Simulation summary

PhSH adsorbed on amorphous HfO2 with 6.7 OH per nm², adsorbed without dissociation, 0.84/nm² | ωB97M-V//r²SCAN+rVV10 (remark: not checked against measurements; one small patch, and a learned potential made the glass) | binding energy to the surface (negative if bound) -1.10 eV
SiPh(OMe)3 adsorbed on α-cristobalite SiO2(101) with 2.4 OSiMe3 and 2.4 OH per nm², coverage 0.61 per nm², intact | r²SCAN+rVV10 (remark: not checked against measurements; one of several forms of this termination) | binding energy to the surface (negative if bound) -0.86 eV
GeCl₄ over a complete fcc-hollow H adlayer on Ru(0001), adsorbed without dissociation, 0.99/nm² | vdW-DF2 (remark: not checked against measurements) | binding energy to the surface (negative if bound) -0.39 eV
ZrCp(NMe2)3 adsorbed on AlN(0001), with NH2 on three in four of the top Al atoms and NH3 on the rest, adsorbed without dissociation, 1.00/nm² | HSE06-D3//r²SCAN+rVV10 (remark: not checked against measurements; the slab has an unscreened polarization field) | binding energy to the surface (negative if bound) -0.84 eV
H2 adsorbed on bare Ir(111), coverage 0.98 per nm², intact | rev-vdW-DF2 (remark: the same calculation in r2SCAN+rVV10 missed its lab check; at best metastable, as a reacted form is lower in r2SCAN+rVV10) | binding energy to the surface (negative if bound) -0.05 eV
O₂ on rutile-phase SnO₂(110) bearing 4.7 singly coordinated OH and 4.7 bridging OH per nm², adsorbed without dissociation, 0.78/nm² | HSE06-D3//r²SCAN+rVV10 (remark: not checked against measurements; depends on the slab's thickness) | binding energy to the surface (negative if bound) -0.12 eV
Ni(dmap)2 adsorbed on Ni/Si-terminated NiSi(111) precovered with 2.6 Si per nm², 1.54 nm² cell, dmap: 1-dimethylamino-2-propoxide | r²SCAN+rVV10//rev-vdW-DF2 (remark: the same calculation in rev-vdW-DF2 missed its lab check on clean surfaces) | ΔE_ads (negative for stable adsorption) -2.05 eV
SiH₂Cl₂ adsorbed on the hydroxylated monoclinic ZrO₂ (1̄11) surface (4.5 bridging OH/nm²), adsorbed without dissociation, 0.75/nm² | RPA+rSE@PBEsol//r²SCAN+rVV10 (remark: not checked against measurements; at best metastable, as a reacted form is lower in r2SCAN+rVV10; a bond of the surface opens) | binding energy to the surface (negative if bound) -1.59 eV
HfCp(NMe2)3 adsorbed on bare CoSi2(111), ending in a Si-Co-Si trilayer, adsorbed without dissociation, 0.91/nm² | rev-vdW-DF2 (remark: not checked against measurements) | binding energy to the surface (negative if bound) -1.79 eV
EtSH adsorbed on bare rutile TiO2(110), adsorbed without dissociation, 0.87/nm² | r²SCAN+rVV10 (remark: not checked against measurements; depends on the slab's thickness) | binding energy to the surface (negative if bound) -1.21 eV
MoF6 adsorbed on bare α-MoO3(010), coverage 0.77 per nm², intact | ωB97M-V//r²SCAN+rVV10 (remark: not checked against measurements) | binding energy to the surface (negative if bound) -0.37 eV
atomically adsorbed sulfur on bare α-Al₂O₃(0001), surface concentration 0.73E14 cm-2 | HSE06-D3//r²SCAN+rVV10 (remark: not checked against measurements) | binding energy to the surface (negative if bound) -1.95 eV
Al(N(CH₃)₂)2F/Al₃Ti(110) (Al-terminated) | RPBE//rev-vdW-DF2 (remark: the same calculation in rev-vdW-DF2 missed its lab check) | ΔE_ads (negative for stable adsorption) -1.42 eV | energy of formation from Al(s), CH₄(g), NH₃(g), HF(g) and H₂(g) 1.56 eV
Co(acac)2 adsorbed on Al/Co-terminated CoAl(110) precovered with 5.0 CH3 per nm², 1.6 nm² cell, acac: acetylacetonate | rev-vdW-DF2 (remark: this method missed its lab check on clean surfaces) | ΔE_ads (negative for stable adsorption) -1.03 eV
MoO₂Br₂ adsorbed on NH-precovered Mo(110) with 7.1 NH per nm², surface cell area 1.12 nm² | RPBE//rev-vdW-DF2 (remark: the same calculation in rev-vdW-DF2 missed its lab check on clean surfaces; the layer rearranges into a higher form than its reference, and a lower one may exist; the layer has a lower arrangement that the search missed; the search may have missed a lower arrangement of the layer) | ΔE_ads (negative for stable adsorption) -2.57 eV
Al(CH₂CHCH₂)Cl₂ adsorbed on the Al/Ni-terminated NiAl(110) surface | optB88-vdW//rev-vdW-DF2 (remark: the same calculation in rev-vdW-DF2 missed its lab check) | ΔE_ads (negative for stable adsorption) -1.95 eV | E_f (vs. Al(s), CH₄(g), HCl(g), H₂(g)) -0.99 eV